Computed values

monoclinic scandium titanium tin nitride Sc2Ti4Sn3N3 (space group #15) by r2SCAN meta-GGA => plasma frequency 3.16 eV, rms Fermi velocity 3.25 ×10⁵ m/s, resistivity times mean free path 17.4 ×10⁻¹⁶ Ω m², lowest plasma frequency 1.94 eV, highest plasma frequency 3.73 eV, resistivity times mean free path along best axis 12.7 ×10⁻¹⁶ Ω m²
tetragonal intermetallic Sc2Pd9Cu (space group #123) by r2SCAN meta-GGA => colour CIELAB (L*) 80, colour CIELAB (a*) -6, colour CIELAB (b*) -6, colour CIELAB (C*) 8
CaLaAuGe (space group F-43m) by r2SCAN meta-GGA => permittivity at 633 nm (ε1) 4.1, permittivity at 633 nm (ε2) 18
Y3RhIr2InSn2 (space group Amm2) by r2SCAN meta-GGA => mean Bader charge (Y) 1.70 e, mean Bader charge (Rh) -1.27 e, mean Bader charge (Ir) -1.89 e, mean Bader charge (In) 0.01 e, mean Bader charge (Sn) -0.03 e
scheelite-type SrMoO4 (space group #88) by r2SCAN meta-GGA => mean Bader basin volume (Sr) 16.4 Å³, mean Bader basin volume (Mo) 10.1 Å³, mean Bader basin volume (O) 15.3 Å³
tetragonal hafnium zirconium indium nitride Hf2ZrInN (space group #123) by r2SCAN meta-GGA => plasma frequency 2.12 eV, rms Fermi velocity 2.74 ×10⁵ m/s, resistivity times mean free path 36.3 ×10⁻¹⁶ Ω m², lowest plasma frequency 2.06 eV, highest plasma frequency 2.23 eV, resistivity times mean free path along best axis 33.3 ×10⁻¹⁶ Ω m²
rhombohedral sodium dysprosium hafnium sulfide Na3Dy3HfS8 (space group #166) by r2SCAN meta-GGA (remark: 4f levels left out) => calculated least direct gap 2.31 eV, calculated band gap with spin-orbit coupling 2.24 eV, calculated least direct gap with spin-orbit coupling 2.24 eV
monoclinic lithium copper chloride Li2CuCl4 (space group #12) by r2SCAN meta-GGA => nearest neighbours (Cu–Cl) 2.29 Å, nearest neighbours (Li–Cl) 2.49 Å
monoclinic cesium zirconium molybdenum oxide Cs2ZrMo3O12 (space group #15) by r2SCAN meta-GGA => quadrupole coupling size (Zr) 15.4 MHz, highest NQR line (Zr) 4.12 MHz
orthorhombic intermetallic Ca2RhIrSn4 (space group #38) by r2SCAN meta-GGA => reflectance (450 nm) 45 %, reflectance (550 nm) 44 %, reflectance (633 nm) 45 %, reflectance (650 nm) 45 %
La2Pd4BiAs3 (space group P-4m2) by r2SCAN meta-GGA => absorption of a small sphere in water (400 to 700 nm) 18 μm²/μm³, absorption of a small sphere in water (700 to 1350 nm) 6.9 μm²/μm³
La5IrGa2 (space group Pbam) by r2SCAN meta-GGA => states at the Fermi level per eV per atom of its element (La 5d) 0.89, states at the Fermi level per eV per atom of its element (La 4f) 0.097, states at the Fermi level per eV per atom of its element (Ir 5d) 0.17, states at the Fermi level per eV per atom of its element (Ga 4s) 0.014, states at the Fermi level per eV per atom of its element (Ga 4p) 0.60